Simulation summary

Crystal  System  Method  Shortest Hf–phosphoryl O bond distance [Å]  d_max(Hf–O_phosphoryl) [Å]  Shortest Hf–OH bond length [Å]  Maximum Hf–OH bond distance [Å]  Hf–Ow bond distance [Å]
aqueous [Hf(HPO4)(H2PO4)(OH)3(H2O)]²⁻  distorted octahedral, singlet, ligand bound by 2 phosphoryl O, protonated at phosphoryl O ×3; ligand, in any protonation state: phosphate  B3LYP-D4/C-PCM with no outer waters  2.110  2.165  2.013  2.097  2.351